Calculated properties

Ca2OTe (P4/nmm) by GGA-PBEsol -> electron effective mass 0.33 m0
In5P3As2 (Imm2) by PET-OMAD-S (machine-learned potential) -> Hill shear modulus 28.75 GPa, isotropic Young's modulus in the Voigt–Reuss–Hill (VRH) scheme 74.40 GPa, Hill-averaged Poisson ratio 0.294, Vickers hardness predicted by an empirical model 4.341 GPa, longitudinal wave velocity of the polycrystalline aggregate 4.386 km s⁻¹, polycrystalline transverse sound velocity 2.369 km s⁻¹
Al2GaSb3 (aluminum gallium antimonide) (R3) by GGA-PBEsol -> enthalpy of formation -0.11 eV/atom
Ti6WMoC4 (titanium tungsten molybdenum carbide) (R3m) by SevenNet-l3i5 (machine-learned potential) -> Hill shear modulus 70.70 GPa, isotropic Young's modulus in the Voigt–Reuss–Hill (VRH) scheme 187.1 GPa, C11 287.8 GPa, C12 144.6 GPa, C13 117.5 GPa, C33 260.4 GPa
BaCa2SeO6 (R-3), -2% biaxial strain in the (0001) plane by PBE0 -> volume 13.7 Å3/atom
YVOSe2 (C2/m), at 10 gigapascals by GGA-PBEsol -> net spin moment 0.39 Bohr magnetons per atom
InAl3P3Sb (P3m1), on the lattice of InGa3P3Sb by evGW@r²SCAN -> calculated VBM–CBM gap 1.50 eV
MoPtAl2 intermetallic (P4/mmm), biaxial ε_∥ = -2%, (001) plane by GGA-PBEsol (remark: without LO-TO splitting) -> highest phonon wavenumber at q = 0 (without LO–TO splitting) 363 cm^-1
CaPdRuSiGe (C2221) by GGA-PBEsol -> enthalpy of formation -0.73 eV/atom
Cs2Sn2Br3Cl2I (Amm2) by GGA-PBEsol -> reciprocal of the direction-averaged inverse hole effective mass 0.065 m0, largest normal-mode wavenumber at the simulation cell's Brillouin-zone center 145.1 cm^-1
Pd2AgSn intermetallic (Fm-3m) by GGA-PBEsol (remark: without LO-TO splitting) -> highest phonon wavenumber at q = 0 (without LO–TO splitting) 174 cm^-1
AgCu2AsTe4 (I-42m), biaxial ε_∥ = -0.8%, (001) plane by r²SCAN -> lattice strain Δd/d_0 of the (001) planes 1.095 %
Li2Mg2SbAs (P4mm) by GGA-PBEsol (remark: doubtful) -> average high-frequency dielectric constant 10.03, static refractive index n(0) averaged over directions 3.167
Sc2N (scandium nitride) (P63mc), biaxial ε_∥ = +2.4%, (11-20) plane by r²SCAN -> lattice strain Δd/d_0 of the (11-20) planes -0.977 %
Cs2TeO4 (I4/mmm) by GGA-PBEsol (remark: doubtful: it relaxed to a cell whose proportions differ from the given one's by over 8%) -> lowest optical phonon frequency at Γ (imaginary shown as negative) 75.54 cm^-1, average high-frequency dielectric constant 4.211, static refractive index n(0) averaged over directions 2.052
L12 ZrRh3, biaxial ε_∥ = +3.6%, (111) plane by r²SCAN -> DOS within ~0.2 eV of E_F 0.886 states/eV per atom, average electron speed at the Fermi level 4.355 10⁵ m/s, strain energy 52.28 meV/atom, avg. in-plane stress (+ = tension) 13.97 GPa
Na2MnSnS4 (sodium manganese tin sulfide) (I-4), same cell size and shape as Na2MnSnSe4 by r²SCAN -> largest normal-mode wavenumber at the simulation cell's Brillouin-zone center 335.5 cm^-1, maximum atom-resolved spin moment 4.429 μB
CrB (chromium boride) (Cmcm), sheared by +2.25% between the [001] and [010] axes by r²SCAN -> calculated VBM–CBM gap 0.00 eV; vs experiment: unstrained CrB (orthorhombic, Bf type, Cmcm): band gap = 0 eV (metallic, no gap)
tI16-B2CO, at 5 gigapascals by GGA-PBEsol -> lowest optical phonon frequency at Γ (imaginary shown as negative) 423.9 cm^-1, average high-frequency dielectric constant 5.122, static refractive index n(0) averaged over directions 2.263, linear birefringence (e-ray index minus o-ray index) 0.017
MoAgGa2 intermetallic (P4/mmm) by GGA-PBEsol -> product of resistivity and electron mean free path in the ab plane 11.52 10⁻¹⁶ Ω m², ρλ figure of merit for c-axis transport 9.246 10⁻¹⁶ Ω m², Hill-averaged Poisson ratio 0.328, longitudinal wave velocity of the polycrystalline aggregate 5.014 km s⁻¹, polycrystalline transverse sound velocity 2.539 km s⁻¹, Debye temperature from elastic constants 342.7 K
ZnMg4Se2Te3 (I-4m2) by GGA-PBEsol -> Debye temperature from elastic constants 209.2 K
La2Te2S (R-3m) by rVV10 (remark: without LO-TO splitting) -> highest phonon wavenumber at q = 0 (without LO–TO splitting) 199 cm^-1
LaRhCo2 (R-3m) by HSE -> calculated VBM–CBM gap 0.00 eV
CaMoN2 (calcium molybdenum nitride) (P63/mmc) by r²SCAN -> enthalpy of formation -1.08 eV/atom